Relaxed structures from a DFT study of interstitial O near the interface of HfO2/SiO2 on Si(110)

They can include metastable forms and reference structures, such as a clean host or a free molecule. Learned potentials proposed many of the starting structures, and made any amorphous part.

A periodic cell (H4Hf34O131Si122, charge -2), relaxed in r2SCAN:
291
Lattice="10.8885 0 0 0 11.549 0 -0.6497 0.8591 35.8661" pbc="T T T"
Si 2.375 5.873 0.127
Si 2.571 9.892 0.181
Si 8.014 6.014 0.266
Si 1.175 7.943 0.271
Si 6.697 7.983 0.257
Si 7.884 10.047 0.337
Si 2.572 2.151 0.445
Si 6.755 3.976 0.353
Si 1.229 0.231 0.533
Si 6.485 0.394 0.534
Si 8.096 2.059 0.507
Si 1.092 3.958 0.511
Si 3.91 5.971 2.058
Si 5.292 7.915 2.178
Si 3.872 9.811 2.201
Si 5.348 4.08 2.277
Si 9.338 5.991 2.262
Si 10.734 7.928 2.261
Si 9.328 9.858 2.26
Si 5.169 0.213 2.408
Si 10.778 0.169 2.443
Si 9.443 2.098 2.403
Si 3.92 2.189 2.362
Si 10.693 4.062 2.431
Si 2.591 5.988 4.103
Si 6.638 0.187 4.243
Si 7.99 2.119 4.247
Si 6.661 4.075 4.226
Si 8.012 6 4.203
Si 1.187 7.894 4.2
Si 6.613 7.895 4.155
Si 2.57 9.796 4.191
Si 7.995 9.809 4.207
Si 1.247 0.186 4.305
Si 2.543 2.16 4.263
Si 1.204 4.091 4.296
Si 5.293 4.06 6.14
Si 3.915 5.975 6.089
Si 9.36 5.986 6.139
Si 5.285 7.888 6.098
Si 10.746 7.891 6.15
Si 3.936 9.809 6.126
Si 9.359 9.807 6.147
Si 5.285 0.195 6.156
Si 10.725 0.189 6.164
Si 3.936 2.133 6.155
Si 9.368 2.125 6.175
Si 10.726 4.065 6.215
Si 6.613 7.881 8.034
Si 1.229 11.732 8.039
Si 6.635 0.195 8.079
Si 2.581 2.121 8.078
Si 8.009 2.121 8.11
Si 1.214 4.041 8.14
Si 6.643 4.043 8.071
Si 2.586 5.956 8.069
Si 7.997 5.977 8.05
Si 1.232 7.895 8.069
Si 2.593 9.814 8.074
Si 7.982 9.8 8.075
Si 9.421 5.985 9.918
Si 10.707 11.712 9.886
Si 3.899 2.122 10.032
Si 9.412 2.108 10.023
Si 5.32 4.012 10.021
Si 3.925 5.917 10.037
Si -0.128 7.908 9.985
Si 5.258 7.872 9.962
Si 3.919 9.812 10.048
Si 9.353 9.803 9.996
Si 5.281 11.739 10.004
Si -0.154 4.059 10.076
Si 6.866 3.999 11.828
Si 8.098 5.978 11.813
Si 6.709 7.859 11.794
Si 1.134 11.703 11.771
Si 2.369 2.148 11.856
Si 1.255 7.854 11.896
Si 6.681 11.753 11.888
Si 8.131 2.035 12.001
Si 2.553 5.924 11.991
Si 2.547 9.825 12.002
Si 8.046 9.801 11.975
Si 1.033 4.053 12.137
Si 5.37 4.081 13.543
Si 5.164 0.433 13.644
Si 3.829 2.326 13.606
Si 5.401 7.98 13.704
Si -0.098 11.666 13.736
Si 4.071 5.991 13.81
Si 9.291 5.968 13.819
Si -0.054 7.746 13.816
Si 4.131 9.908 13.795
Si 9.506 9.645 13.887
Si 9.258 1.855 14.135
Si 10.452 3.962 14.173
O 1.275 11.791 14.691
H 5.866 0.74 14.893
H 8.292 6.187 14.901
O 6.397 8.264 14.97
O 3.271 2.771 15.122
O 5.617 3.934 15.208
O 0.86 7.749 15.209
O 3.494 5.457 15.287
O 8.782 9.251 15.318
O 8.282 1.419 15.403
O 3.916 9.684 15.415
O 0.26 4.206 15.664
Si 4.089 4.014 15.868
Si 7.291 9.169 15.977
O 6.873 10.741 16.049
Si 1.275 11.479 16.276
O 0.455 10.09 16.396
Si 7.657 0.507 16.633
Si 0.952 8.561 16.608
O 0.518 1.109 17.005
Si 3.483 9.861 16.953
O 2.717 11.296 16.965
Si -0.157 4.457 17.21
O 2.459 8.617 17.187
O 9.372 5.339 17.324
O 4.027 3.906 17.442
O 7.177 8.471 17.397
O 6.573 1.355 17.497
O 8.812 11.541 17.635
O -0.007 7.958 17.719
O 10.384 3.102 18.005
O 1.022 5.209 18.014
O 4.571 9.869 18.137
Si 0.469 1.887 18.41
O 7.039 5.861 18.634
Si 8.628 5.727 18.695
O 1.922 2.298 19.002
Si 6.555 1.763 19.082
O 8.985 7.298 19.14
O 7.32 3.144 19.289
Hf 6.846 7.885 19.262
Si 10.485 7.95 19.277
Hf 3.652 3.712 19.391
Hf 9.115 11.053 19.538
O -0.112 0.957 19.63
Si 1.216 5.463 19.635
O 5.024 2.008 19.664
O 4.822 7.862 19.736
Si 4.275 9.427 19.712
O 2.797 5.506 19.853
O 7.273 0.58 19.971
O 0.549 6.897 20.031
O 10.403 9.399 19.979
O 7.728 9.559 19.958
O 9.002 4.956 20.062
O 2.755 9.671 20.11
O 0.551 4.265 20.48
O 5.029 4.757 20.505
Hf 7.006 4.509 20.721
O 5.268 10.136 20.771
Hf 1.606 1.434 21.075
O 6.724 6.668 21.055
O 3.03 2.913 21.16
O 9.044 11.235 21.549
Hf 4.53 6.559 21.63
O 3.182 11.938 21.575
Hf 6.937 10.746 21.72
Hf 4.662 1.914 21.818
Hf 10.1 4.697 21.938
O 6.429 2.988 22.006
O 3.072 7.838 22.025
O 0.714 11.16 22
O 9.494 7.453 22.079
Hf 2.464 9.932 22.123
Hf 10.02 9.418 22.33
O 8.068 4.996 22.506
O 9.517 2.905 22.677
O 5.695 12.001 22.721
O 7.782 9.229 22.753
O 1.064 2.076 22.86
O 0.573 5.556 22.948
Hf 7.715 7.118 22.869
O 0.954 8.714 22.956
O 3.593 5.475 23.065
O 5.619 7.503 23.14
Hf 10.149 0.865 23.267
Hf 1.879 6.92 23.539
O 3.731 10.034 23.638
O 4.041 2.458 23.701
Hf 7.638 2.994 23.722
O 8.222 1.001 23.753
O 9.796 10.513 23.958
O 6.1 4.591 24.391
Hf 4.794 8.673 24.633
Hf 4.166 4.279 24.727
O 8.372 6.637 24.721
O 6.169 10.367 24.716
Hf 5.016 0.62 24.776
Hf 1.82 2.211 24.803
O 3.25 7.401 24.974
O 0.073 1.173 25.076
O 2.037 4.272 25.096
O 2.977 0.651 25.198
O 6.513 1.915 25.247
O 0.666 6.847 25.334
O 8.379 3.815 25.432
Hf 8.106 10.584 25.427
O 9.316 9.086 25.9
Hf 7.11 5.474 25.996
O 5.912 7.13 25.968
Hf 9.759 7.276 26.125
O 4.032 2.808 26.359
O 3.979 5.363 26.516
O 8.768 12.132 26.499
O 4.419 9.188 26.625
Hf 1.82 5.673 26.653
O 4.948 11.759 26.748
O 1.458 2.079 26.842
Hf 7.811 2.423 26.884
O 7.242 10.121 27.196
Hf -0.186 0.671 27.286
O 6.41 4.087 27.268
O 1.614 10.842 27.277
Hf 3.1 0.763 27.356
O 8.478 6.223 27.38
Hf 4.448 7.236 27.376
O 0.071 5.064 27.5
O 9.737 2.602 27.644
O 2.405 7.451 27.64
O -0.284 7.66 28.007
Hf 5.51 10.18 27.962
Hf 4.423 3.849 28.122
O 2.405 4.403 28.216
Hf 1.14 9.062 28.217
O 6.69 1.829 28.479
Hf 0.72 3.231 28.465
O 10.367 10.401 28.537
O 3.383 2.111 28.857
O 4.838 5.851 28.902
O 5.344 8.361 28.875
O 0.573 1.349 29.02
Hf 9.704 5.91 28.996
O 4.014 11.228 29.081
O 8.443 11.809 29.437
O 8.189 4.879 29.825
Si 7.317 1.318 29.87
Si 9.506 10.704 29.877
O 0.087 4.416 30.097
O 1.709 9.031 30.052
O 4.918 3.239 30.332
O 8.648 9.458 30.4
Hf 4.237 1.122 30.453
Hf 5.27 7.066 30.506
O 9.689 7.082 30.602
O 8.111 2.43 30.713
O 6.123 12.19 30.728
O 7.086 7.458 31.127
O -0.43 11.292 31.054
Si 8.077 3.982 31.152
Si 8.573 8.063 31.207
O 3.983 8.339 31.266
Si 2.41 8.547 31.428
O 0.332 2.355 31.688
Si -0.006 3.94 31.665
Si 5.163 4.087 31.7
O 4.58 5.565 31.672
O 1.739 7.139 31.887
O 6.751 4.217 32.044
Si -0.2 0.891 32.148
O 9.363 4.215 32.145
O 3.322 11.932 32.083
O 1.072 4.714 32.604
O 2.103 9.605 32.613
O 4.457 3.115 32.832
O 8.885 8.437 32.769
O 9.274 1.1 32.927
Si 1.251 6.247 33.112
Si 2.35 11.129 33.082
O 0.917 11.877 33.173
O -0.213 6.691 33.629
Si 9.54 7.74 34.039
Si 4.346 3.08 34.432
O 2.235 6.429 34.428
Si 8.931 1.161 34.482
O 2.815 10.992 34.671
O 8.101 2.5 34.901
O 2.797 3.084 34.914
O 8.421 6.918 34.883
H 5.137 8.815 34.94
O 8.147 11.341 34.896
O 5.016 1.715 35.03
O 5.077 4.431 34.991
O 10.23 8.879 34.981
H -0.516 4.639 35.249
O -0.569 1.279 35.269

A periodic cell (H4Hf34O131Si122), relaxed in r2SCAN:
291
Lattice="10.8885 0 0 0 11.549 0 -0.6497 0.8591 35.8661" pbc="T T T"
Si 2.352 5.815 0.147
Si 7.968 5.973 0.238
Si 6.665 7.953 0.245
Si 2.482 9.831 0.248
Si 6.707 3.933 0.305
Si 1.123 7.87 0.277
Si 7.865 10.01 0.337
Si 2.557 2.103 0.444
Si 6.454 0.348 0.502
Si 8.052 2.029 0.51
Si 1.067 3.901 0.524
Si 1.188 0.204 0.552
Si 3.883 5.939 2.061
Si 5.315 4.047 2.245
Si 9.292 5.951 2.241
Si 5.264 7.884 2.171
Si 3.842 9.775 2.213
Si 10.681 7.886 2.255
Si 9.29 9.827 2.263
Si 5.14 0.181 2.383
Si 10.72 0.152 2.44
Si 9.389 2.079 2.409
Si 3.896 2.158 2.356
Si 10.656 4.03 2.432
Si 2.557 5.968 4.101
Si 6.582 7.872 4.149
Si 6.603 0.165 4.229
Si 6.623 4.054 4.205
Si 7.976 5.975 4.19
Si 1.151 7.871 4.186
Si 2.531 9.775 4.191
Si 7.959 9.787 4.206
Si 1.212 0.169 4.291
Si 2.511 2.14 4.253
Si 7.946 2.1 4.252
Si 1.172 4.071 4.293
Si 5.25 0.184 6.143
Si 3.905 2.123 6.146
Si 5.257 4.05 6.123
Si 3.883 5.966 6.084
Si 9.331 5.974 6.126
Si 5.252 7.877 6.09
Si 10.714 7.879 6.138
Si 3.904 9.798 6.121
Si 9.331 9.797 6.139
Si 10.695 0.18 6.155
Si 9.338 2.116 6.17
Si 10.696 4.054 6.212
Si 7.968 5.976 8.039
Si 6.588 7.882 8.024
Si 1.203 11.734 8.027
Si 6.608 0.196 8.065
Si 2.553 2.123 8.073
Si 7.978 2.122 8.102
Si 1.187 4.042 8.135
Si 6.615 4.044 8.053
Si 2.558 5.956 8.064
Si 1.204 7.894 8.056
Si 2.563 9.814 8.068
Si 7.954 9.801 8.065
Si 9.395 5.993 9.909
Si 10.682 11.726 9.873
Si 3.878 2.136 10.026
Si 9.387 2.121 10.012
Si 5.297 4.026 10.007
Si 3.902 5.929 10.031
Si -0.156 7.915 9.97
Si 5.235 7.883 9.954
Si 3.897 9.824 10.037
Si 9.332 9.815 9.98
Si 5.255 11.752 9.99
Si -0.178 4.07 10.071
Si 6.841 4.022 11.818
Si 8.081 5.997 11.812
Si 6.693 7.877 11.782
Si 1.116 11.734 11.754
Si 2.359 2.173 11.862
Si 1.234 7.87 11.876
Si 6.656 11.775 11.874
Si 8.104 2.061 11.987
Si 2.538 5.944 11.992
Si 2.514 9.845 11.982
Si 8.022 9.827 11.952
Si 1.019 4.075 12.13
Si 5.36 4.101 13.546
Si 5.138 0.443 13.632
Si 3.815 2.347 13.623
Si 5.381 8.009 13.685
Si -0.117 11.722 13.715
Si 4.06 6.012 13.813
Si 9.281 6.009 13.82
Si -0.072 7.796 13.792
Si 9.495 9.7 13.848
Si 4.094 9.923 13.766
Si 9.239 1.91 14.112
Si 10.451 4.008 14.167
O 1.255 11.871 14.681
H 5.848 0.709 14.886
H 8.286 6.225 14.909
O 6.374 8.339 14.953
O 3.274 2.791 15.156
O 5.622 3.962 15.218
O 0.85 7.835 15.191
O 3.493 5.486 15.306
O 8.774 9.338 15.299
O 8.252 1.483 15.39
O 3.872 9.696 15.397
O 0.276 4.25 15.668
Si 4.097 4.045 15.867
Si 7.287 9.231 15.938
O 6.862 10.793 16.113
Si 1.28 11.561 16.257
O 0.442 10.184 16.409
Si 7.637 0.589 16.618
Si 0.928 8.648 16.578
Si 3.459 9.911 16.925
O 2.725 11.361 16.946
O 0.553 1.193 17.023
Si -0.097 4.531 17.207
O 2.417 8.691 17.216
O 9.438 5.421 17.359
O 7.195 8.491 17.355
O 6.556 1.431 17.509
O 4.047 3.953 17.46
O 8.815 11.672 17.634
O -0.06 8.046 17.677
O 1.098 5.284 18.009
O 10.447 3.2 18.055
O 4.547 9.915 18.126
Si 0.51 1.962 18.42
O 7.078 5.904 18.649
Si 8.67 5.784 18.714
O 1.965 2.36 19.041
Si 6.555 1.833 19.084
O 9.001 7.361 19.178
Hf 6.88 7.957 19.194
Si 10.497 8.037 19.238
O 7.339 3.202 19.315
Hf 3.665 3.778 19.383
Hf 9.136 11.161 19.498
Si 1.279 5.589 19.617
O -0.071 1.034 19.651
O 5.038 2.087 19.714
O 4.83 7.932 19.737
Si 4.262 9.497 19.692
O 2.862 5.618 19.875
O 7.729 9.66 19.873
O 7.281 0.65 19.973
O 0.615 7.029 19.989
O 10.398 9.477 19.973
O 9.035 5.021 20.095
O 2.758 9.762 20.156
O 0.608 4.416 20.497
O 5.058 4.804 20.539
Hf 7.045 4.571 20.728
O 5.252 10.197 20.767
O 6.743 6.728 21.031
Hf 1.659 1.491 21.077
O 3.044 2.993 21.194
Hf 4.57 6.662 21.517
O 9.063 11.332 21.534
Hf 6.945 10.793 21.639
O 3.236 12.026 21.667
Hf 4.688 2.046 21.862
O 6.466 3.065 22.049
Hf 10.157 4.782 21.953
O 0.761 11.208 21.998
O 9.603 7.442 22.087
O 3.145 7.963 22.086
Hf 10.051 9.445 22.237
Hf 2.539 10.022 22.164
O 8.117 5.057 22.542
O 7.84 9.223 22.56
O 5.763 0.547 22.687
O 9.531 2.947 22.668
Hf 7.769 7.171 22.813
O 1.079 2.121 22.871
O 0.641 5.59 23.012
O 3.574 5.564 22.981
O 0.989 8.807 22.989
O 5.666 7.5 23.123
Hf 10.161 0.903 23.189
Hf 1.875 7.035 23.551
Hf 7.682 3.031 23.736
O 3.864 10.166 23.715
O 4.021 2.598 23.79
O 8.292 1.062 23.892
O 9.749 10.518 23.872
O 6.142 4.622 24.388
Hf 4.158 4.527 24.547
Hf 4.891 8.662 24.617
O 6.343 10.338 24.607
O 8.406 6.836 24.732
Hf 5.016 11.993 24.685
Hf 1.853 2.185 24.804
O 3.319 7.418 24.938
O 0.123 1.084 25.028
O 3.049 0.682 25.25
O 6.411 1.935 25.245
O 2.145 4.181 25.205
O 0.703 6.835 25.404
Hf 8.244 10.72 25.392
O 8.384 3.765 25.52
O 5.932 7.107 25.941
Hf 7.197 5.536 25.953
O 9.721 9.38 26.035
Hf 9.819 7.478 26.11
O 3.991 5.353 26.506
O 8.786 0.755 26.577
O 4.56 9.188 26.608
Hf 1.836 5.603 26.745
O 5.061 11.641 26.661
O 1.492 1.957 26.893
Hf 7.487 2.435 26.878
O 7.379 9.986 27.043
O 4.115 2.53 27.062
Hf -0.082 12.005 27.11
O 6.373 4.181 27.237
O 8.565 6.28 27.301
Hf 3.252 0.761 27.435
Hf 4.481 7.287 27.373
O 1.687 10.781 27.397
O 0.226 4.668 27.509
O 2.457 7.457 27.653
Hf 5.714 10.194 27.946
O -0.158 7.417 27.999
Hf 4.54 4.016 28.245
Hf 1.131 8.986 28.275
O 2.559 4.461 28.373
O 8.759 3.776 28.527
O 10.329 10.395 28.493
O -0.382 1.666 28.562
O 6.649 1.707 28.554
Hf 1.076 3.022 28.691
Hf 9.779 5.627 28.816
O 4.955 5.968 28.908
O 5.354 8.439 28.901
O 4.274 11.378 29.069
O 2.559 1.747 29.316
O 8.016 4.478 29.616
O 7.914 11.26 29.554
Si 9.364 10.545 29.794
Si 7.18 1.104 29.955
O 0.199 4.307 30.102
O 1.647 8.947 30.112
O 4.667 3.214 30.236
O 8.969 9.071 30.227
O 9.578 6.605 30.55
Hf 5.27 7.125 30.548
Hf 4.038 1.087 30.614
O 8.263 2.096 30.633
O 10.216 11.36 30.895
O 5.971 0.843 30.972
Si 8.089 3.611 31.101
O 7.11 7.375 31.092
Si 8.667 7.785 31.141
O 3.919 8.313 31.317
Si 2.336 8.415 31.495
O 0.331 2.229 31.6
Si 0.018 3.827 31.649
Si 5.091 3.989 31.635
O 4.677 5.516 31.632
O 6.712 3.918 31.839
O 1.715 6.965 31.875
O 9.336 4.053 32.02
Si -0.327 0.813 32.096
O 3.208 11.712 32.13
O 1.041 4.57 32.653
O 8.992 8.264 32.658
O 1.972 9.411 32.708
O 4.372 3.026 32.758
O 9.205 1.103 32.926
Si 2.198 10.953 33.132
O 0.756 11.673 33.061
Si 1.229 6.117 33.151
O -0.242 6.538 33.645
Si 9.537 7.633 34.021
Si 4.314 3.009 34.396
O 2.221 6.347 34.437
Si 8.925 1.135 34.505
O 2.672 10.927 34.694
O 8.352 6.877 34.823
O 8.101 2.476 34.915
O 2.774 3.026 34.893
O 5.081 4.362 34.89
H 5.106 8.798 34.925
O 10.22 8.787 34.934
O 8.162 11.306 34.912
O 5.003 1.649 34.965
O -0.531 1.255 35.203
H -0.539 4.578 35.261

A periodic cell (H4Hf34O131Si122), relaxed in r2SCAN:
291
Lattice="10.8885 0 0 0 11.549 0 -0.6497 0.8591 35.8661" pbc="T T T"
Si 2.388 5.837 0.161
Si 6.693 7.959 0.25
Si 2.534 9.846 0.241
Si 6.738 3.947 0.332
Si 8.001 5.983 0.262
Si 1.163 7.893 0.302
Si 7.886 10.021 0.328
Si 6.479 0.361 0.509
Si 8.083 2.035 0.5
Si 2.565 2.12 0.469
Si 1.089 3.927 0.53
Si 1.217 0.208 0.556
Si 3.911 5.951 2.073
Si 5.29 7.896 2.176
Si 3.871 9.788 2.219
Si 5.34 4.057 2.264
Si 9.319 5.967 2.26
Si 10.708 7.903 2.27
Si 9.312 9.839 2.26
Si 5.167 0.194 2.392
Si 10.751 0.155 2.446
Si 9.42 2.085 2.402
Si 3.918 2.168 2.37
Si 10.678 4.044 2.437
Si 2.577 5.977 4.107
Si 6.627 0.176 4.236
Si 7.973 2.109 4.248
Si 6.648 4.062 4.218
Si 7.996 5.987 4.202
Si 1.174 7.882 4.2
Si 6.603 7.883 4.156
Si 2.554 9.785 4.196
Si 7.981 9.797 4.205
Si 1.232 0.176 4.3
Si 2.53 2.149 4.262
Si 1.192 4.079 4.298
Si 5.268 0.193 6.146
Si 5.275 4.057 6.129
Si 3.901 5.973 6.089
Si 9.348 5.983 6.135
Si 5.268 7.885 6.094
Si 10.73 7.888 6.146
Si 3.922 9.807 6.125
Si 9.347 9.804 6.14
Si 10.711 0.187 6.159
Si 3.922 2.131 6.153
Si 9.355 2.124 6.172
Si 10.712 4.062 6.215
Si 7.979 5.982 8.043
Si 6.599 7.887 8.028
Si 1.216 11.74 8.03
Si 6.621 0.202 8.068
Si 2.565 2.128 8.074
Si 7.99 2.128 8.102
Si 1.2 4.048 8.138
Si 6.627 4.05 8.059
Si 2.57 5.961 8.066
Si 1.218 7.901 8.062
Si 2.576 9.82 8.069
Si 7.965 9.806 8.063
Si 9.404 5.998 9.911
Si 10.687 11.729 9.87
Si 3.886 2.139 10.025
Si 9.395 2.124 10.014
Si 5.303 4.029 10.007
Si 3.909 5.932 10.033
Si -0.147 7.92 9.972
Si 5.24 7.887 9.954
Si 3.903 9.828 10.038
Si 9.341 9.817 9.978
Si 5.263 11.754 9.989
Si -0.171 4.074 10.071
Si 6.848 4.024 11.813
Si 8.085 6 11.81
Si 6.696 7.88 11.783
Si 1.114 11.736 11.753
Si 2.357 2.174 11.852
Si 1.237 7.873 11.88
Si 8.027 9.826 11.948
Si 6.664 11.775 11.87
Si 8.107 2.062 11.988
Si 2.539 5.946 11.99
Si 2.514 9.849 11.979
Si 1.02 4.076 12.13
Si 5.362 4.102 13.534
Si 5.143 0.446 13.622
Si 3.817 2.346 13.603
Si 5.377 8.011 13.683
Si -0.13 11.72 13.709
Si 4.061 6.012 13.806
Si 9.279 6.007 13.819
Si -0.072 7.791 13.796
Si 9.492 9.696 13.848
Si 4.093 9.929 13.759
Si 9.224 1.906 14.121
Si 10.444 4.001 14.163
O 1.242 11.863 14.673
H 5.845 0.721 14.878
H 8.284 6.225 14.907
O 6.362 8.338 14.957
O 3.269 2.787 15.133
O 5.62 3.954 15.205
O 0.85 7.817 15.194
O 3.493 5.482 15.297
O 8.759 9.345 15.294
O 8.236 1.485 15.402
O 3.86 9.712 15.389
O 0.266 4.241 15.663
Si 4.093 4.036 15.849
Si 7.275 9.235 15.936
O 6.84 10.794 16.111
Si 1.254 11.549 16.248
O 0.429 10.165 16.397
Si 7.61 0.59 16.628
Si 0.926 8.634 16.58
Si 3.447 9.927 16.915
O 2.697 11.368 16.941
O 0.5 1.169 17.007
Si -0.115 4.519 17.201
O 2.418 8.695 17.212
O 4.04 3.929 17.439
O 9.42 5.407 17.355
O 7.191 8.495 17.354
O 6.528 1.424 17.527
O 8.787 11.659 17.639
O -0.055 8.028 17.683
O 10.424 3.187 18.044
O 1.08 5.271 18
O 4.536 9.946 18.114
Si 0.479 1.942 18.402
O 7.061 5.892 18.638
Si 8.652 5.767 18.71
O 1.941 2.322 19.009
Si 6.515 1.815 19.11
O 8.988 7.342 19.175
Hf 6.861 7.945 19.186
Si 10.485 8.019 19.241
O 7.316 3.176 19.343
Hf 3.652 3.735 19.356
Hf 9.119 11.149 19.498
O -0.107 1.025 19.641
Si 1.265 5.568 19.608
O 5.007 2.073 19.75
O 4.788 7.931 19.676
Si 4.235 9.506 19.669
O 2.851 5.604 19.848
O 7.711 9.639 19.883
O 7.259 0.626 19.975
O 0.6 7.007 19.995
O 10.383 9.463 19.966
O 9.01 4.994 20.09
O 2.735 9.817 20.131
O 0.593 4.385 20.477
O 5.033 4.786 20.506
Hf 7.011 4.56 20.732
O 5.225 10.155 20.77
O 6.714 6.726 21.011
Hf 1.62 1.478 21.07
O 2.996 2.978 21.143
Hf 4.503 6.652 21.421
O 9.04 11.312 21.538
Hf 6.918 10.783 21.622
O 3.188 12.049 21.788
Hf 10.111 4.662 21.926
Hf 4.599 2.126 21.972
O 3.106 7.982 22.024
O 0.731 11.216 21.996
O 6.405 3.076 22.07
O 9.561 7.465 22.081
Hf 2.501 10.013 22.145
Hf 10.005 9.448 22.228
O 8.096 5.04 22.532
O 7.802 9.221 22.587
O 5.681 12.053 22.644
O 9.448 2.878 22.689
O 1.018 2.185 22.821
O 3.418 5.583 22.796
Hf 7.75 7.141 22.806
O 0.958 8.796 22.943
O 0.53 5.559 22.991
O 5.62 7.415 23.1
Hf 10.147 0.891 23.23
Hf 1.796 6.99 23.452
O 3.793 2.893 23.729
Hf 7.589 2.927 23.764
O 3.798 10.045 23.761
O 8.245 0.983 23.907
O 9.79 10.495 23.895
O 6.014 4.694 24.438
Hf 4.042 4.845 24.533
Hf 4.892 8.516 24.617
O 6.303 10.156 24.616
Hf 4.98 11.714 24.586
Hf 1.912 2.313 24.736
O 8.366 6.767 24.744
O 3.348 7.132 24.833
O 6.102 1.89 24.88
O 0.198 1.149 25.006
O 3.132 0.792 25.247
O 2.1 4.297 25.253
O 0.7 6.849 25.342
Hf 8.285 10.59 25.412
O 8.014 3.562 25.645
Hf 7.179 5.473 26.008
O 5.883 7.088 25.978
O 9.763 9.293 26.046
Hf 9.813 7.406 26.103
O 8.87 12.08 26.508
O 3.912 5.415 26.642
O 4.537 9.225 26.592
O 5.222 11.768 26.636
Hf 6.557 2.374 26.798
Hf 1.765 5.712 26.788
O 1.612 2.057 26.869
Hf -0.087 12.044 27.049
O 7.378 9.859 27.066
O 4.473 2.549 27.215
O 8.551 6.282 27.327
Hf 3.272 0.81 27.406
O 6.247 4.3 27.399
O 1.754 10.831 27.371
O 0.178 4.657 27.506
Hf 4.489 7.337 27.452
O 2.483 7.565 27.599
Hf 5.732 10.221 27.923
O -0.061 7.35 27.953
Hf 1.135 9.034 28.253
Hf 4.397 4.176 28.414
O 6.776 1.481 28.537
O -0.357 1.681 28.527
O 2.468 4.58 28.466
O -0.49 10.437 28.478
Hf 1.038 3.056 28.671
O 8.711 3.876 28.68
Hf 9.762 5.625 28.875
O 5.347 8.511 28.942
O 4.919 6.055 29.028
O 4.267 11.425 29.027
O 2.658 1.876 29.253
O 8.045 11.206 29.741
O 8.002 4.576 29.794
Si 9.533 10.578 29.85
Si 7.28 1.061 29.999
O 0.217 4.334 30.126
O 1.726 8.962 30.071
O 4.736 3.284 30.313
O 9.294 9.074 30.291
Hf 4.089 1.13 30.59
O 9.639 6.605 30.626
Hf 5.337 7.225 30.63
O 8.289 2.128 30.665
O -0.462 11.418 30.899
O 6.006 0.847 30.958
O 7.198 7.56 31.028
Si 8.125 3.626 31.198
Si 8.779 7.836 31.175
O 3.966 8.388 31.388
Si 2.371 8.473 31.491
O 0.42 2.278 31.628
Si 0.071 3.868 31.678
Si 5.171 4.032 31.73
O 4.839 5.584 31.712
O 1.766 7.021 31.887
O 6.769 3.868 32.004
Si -0.223 0.864 32.132
O 9.397 4.042 32.099
O 3.257 11.755 32.109
O 1.104 4.626 32.66
O 9.006 8.293 32.715
O 1.958 9.488 32.669
O 4.37 3.085 32.802
O 9.274 1.099 32.922
Si 2.263 11.003 33.139
O 0.845 11.772 33.144
Si 1.279 6.17 33.163
O -0.191 6.584 33.662
Si 9.573 7.654 34.062
Si 4.322 3.04 34.436
Si 8.947 1.14 34.497
O 2.269 6.393 34.451
O 2.753 10.918 34.696
O 8.114 2.48 34.895
O 2.781 3.049 34.92
O 5.089 4.391 34.932
O 8.403 6.872 34.861
H 5.135 8.793 34.928
O 8.17 11.315 34.89
O 5.012 1.673 34.986
O 10.246 8.813 34.974
O -0.532 1.264 35.236
H -0.51 4.601 35.262
